DFT results

## Th3Pa2SiBi3 (P63/mcm)
r2SCAN+rVV10 results
density: 12.01 g cm⁻³
atomisation energy per atom: 5.63 eV per atom
N(E_F): 1.012 per eV per atom

## Zr2TcAg (Fm-3m)
PBE results
density: 8.49 g cm⁻³
energy above the lowest-energy combination of other phases: 60 meV/atom
atomisation energy per atom: 5.64 eV per atom
N(E_F): 0.84 per eV per atom

## Cu7Sb (P-6m2)
r2SCAN results
density: 9.15 g cm⁻³
energy above the lowest-energy combination of other phases: 80 meV/atom
atomisation energy per atom: 3.65 eV per atom
N(E_F): 0.31 per eV per atom

## BeZnSn2Sb4 (I-4)
r2SCAN results
density: 5.55 g cm⁻³
energy above the lowest-energy combination of other phases: 3 meV/atom
atomisation energy per atom: 2.80 eV per atom